formula, case, method, remark, core-level Xe 3d5/2 binding-energy shift (relative to Xe bonded to 2 F in gaseous XeF2) [eV]
clean anatase TiO2(101) surface, "Xe atom (bonded to 2 F) of intact adsorbed XeF2, surface coverage 0.86 nm⁻²", HSE06 ΔSCF on r²SCAN+rVV10 geometries, "not checked against measurements; at best metastable, as a reacted form is lower; less sure, as electrons probably drifted into a level that the hole pulls down", -1.08